MgO in Fm3̄m, cubic, Sc–Ti complex (Sc_{Mg}–Ti_{Mg}), charge-state-specific ground-state geometry by HSE06 (remark: the supercell may bias an open shell's anisotropy; not checked against measurements) => change in formation energy at a hydrostatic volume change of -1.5% (charge 0) 133 meV, change in formation energy at a hydrostatic volume change of +1.5% (charge 0) -127 meV, change in formation energy at -2% biaxial strain in the (001) plane in the most favourable orientation (charge 0) 242 meV, change in formation energy at +2% biaxial strain in the (001) plane in the most favourable orientation (charge 0) -217 meV, change in formation energy at -1% strain under uniaxial stress along [110] in the most favourable orientation (charge 0) 14 meV, change in formation energy at +1% strain under uniaxial stress along [110] in the most favourable orientation (charge 0) -82 meV
w-AlN, Li–Si complex (Li_{Al}–Si_{Al}), charge-state-specific ground-state geometry by HSE06 (remark: not checked against measurements) => change in formation energy at a hydrostatic volume change of -1.5% (charge 0) -14 meV, change in formation energy at a hydrostatic volume change of +1.5% (charge 0) 4 meV, change in formation energy at -2% biaxial strain in the (001) plane (charge 0) 66 meV, change in formation energy at +2% biaxial strain in the (001) plane (charge 0) -111 meV, change in formation energy at -1% strain under uniaxial stress along [100] in the most favourable orientation (charge 0) 8 meV, change in formation energy at +1% strain under uniaxial stress along [100] in the most favourable orientation (charge 0) -29 meV
diamond cubic Si, Au–O complex (Au_{Si}–Oᵢ), charge-state-specific ground-state geometry by HSE06 => change in formation energy at a hydrostatic volume change of -1.5% (charge 0) 127 meV, change in formation energy at a hydrostatic volume change of +1.5% (charge 0) -124 meV, change in formation energy at -2% biaxial strain in the (001) plane in the most favourable orientation (charge 0) -60 meV, change in formation energy at +2% biaxial strain in the (001) plane in the most favourable orientation (charge 0) -358 meV, change in formation energy at -1% strain under uniaxial stress along [110] in the most favourable orientation (charge 0) -11 meV, change in formation energy at +1% strain under uniaxial stress along [110] in the most favourable orientation (charge 0) -149 meV
zinc blende GaAs, Ta dopant on a Ga site (Ta_{Ga}), charge-state-specific ground-state geometry by HSE06 => change in formation energy at a hydrostatic volume change of -1.5% (charge +1, Fermi level at the valence band top) 61 meV, change in formation energy at a hydrostatic volume change of +1.5% (charge +1, Fermi level at the valence band top) -58 meV, change in formation energy at -2% biaxial strain in the (001) plane in the most favourable orientation (charge +1, Fermi level at the valence band top) 117 meV, change in formation energy at +2% biaxial strain in the (001) plane in the most favourable orientation (charge +1, Fermi level at the valence band top) 5 meV, change in formation energy at -1% strain under uniaxial stress along [110] in the most favourable orientation (charge +1, Fermi level at the valence band top) 68 meV, change in formation energy at +1% strain under uniaxial stress along [110] in the most favourable orientation (charge +1, Fermi level at the valence band top) 4 meV
corundum (Al₂O₃), Pb dopant on an Al site (Pb_{Al}), charge-state-specific ground-state geometry by HSE06 (remark: not checked against measurements) => change in formation energy at a hydrostatic volume change of -1.5% (charge +1, Fermi level at the valence band top) 307 meV, change in formation energy at a hydrostatic volume change of +1.5% (charge +1, Fermi level at the valence band top) -298 meV, change in formation energy at -2% biaxial strain in the (001) plane (charge +1, Fermi level at the valence band top) 790 meV, change in formation energy at +2% biaxial strain in the (001) plane (charge +1, Fermi level at the valence band top) -525 meV, change in formation energy at -1% strain under uniaxial stress along [100] (charge +1, Fermi level at the valence band top) 136 meV, change in formation energy at +1% strain under uniaxial stress along [100] (charge +1, Fermi level at the valence band top) -95 meV
4H-SiC in P6₃mc, hexagonal, Sc–H complex (Sc_{Si}–Hᵢ), charge-state-specific ground-state geometry by HSE06 (remark: not checked against measurements) => change in formation energy at a hydrostatic volume change of -1.5% (charge -2, Fermi level at the valence band top) 276 meV, change in formation energy at a hydrostatic volume change of +1.5% (charge -2, Fermi level at the valence band top) -273 meV, change in formation energy at -2% biaxial strain in the (001) plane (charge -2, Fermi level at the valence band top) 550 meV, change in formation energy at +2% biaxial strain in the (001) plane (charge -2, Fermi level at the valence band top) -936 meV, change in formation energy at -1% strain under uniaxial stress along [100] in the most favourable orientation (charge -2, Fermi level at the valence band top) 2 meV, change in formation energy at +1% strain under uniaxial stress along [100] in the most favourable orientation (charge -2, Fermi level at the valence band top) -224 meV
β-Ga2O3 in C2/m, Mg on Ga's site next to S on O's site, in its lowest form at each charge by HSE06 (remark: not checked against measurements) => change in formation energy at a hydrostatic volume change of -1.5% (charge +1, Fermi level at the valence band top) 210 meV, change in formation energy at a hydrostatic volume change of +1.5% (charge +1, Fermi level at the valence band top) -211 meV, change in formation energy at -2% biaxial strain in the (001) plane (charge +1, Fermi level at the valence band top) 272 meV, change in formation energy at +2% biaxial strain in the (001) plane (charge +1, Fermi level at the valence band top) -179 meV, change in formation energy at -1% strain under uniaxial stress along [100] (charge +1, Fermi level at the valence band top) -15 meV, change in formation energy at +1% strain under uniaxial stress along [100] (charge +1, Fermi level at the valence band top) 19 meV
diamond-cubic Ge in Fd3̄m, cubic, As–As complex (As_{Ge}–As_{Ge}), charge-state-specific ground-state geometry by HSE06 => change in formation energy at a hydrostatic volume change of -1.5% (charge 0) 35 meV, change in formation energy at a hydrostatic volume change of +1.5% (charge 0) -37 meV, change in formation energy at -2% biaxial strain in the (001) plane in the most favourable orientation (charge 0) 39 meV, change in formation energy at +2% biaxial strain in the (001) plane in the most favourable orientation (charge 0) -84 meV, change in formation energy at -1% strain under uniaxial stress along [110] in the most favourable orientation (charge 0) -12 meV, change in formation energy at +1% strain under uniaxial stress along [110] in the most favourable orientation (charge 0) -43 meV